Calculated properties

Crystal; Symmetry; Method; Result
SrCaNi2Zn; Imm2; r²SCAN+rVV10; ΔE_f -0.1 eV atom⁻¹
Si3 Sn5; #8; DFT (r2SCAN); "length of lattice vector a 14.42 Å; b-axis length 4.344 Å; lattice constant c 7.542 Å; volumetric mass density 4.836 g/cm^3; average nearest-neighbor distance 2.626 Å; lattice angle β of the conventional cell 99.95 degrees"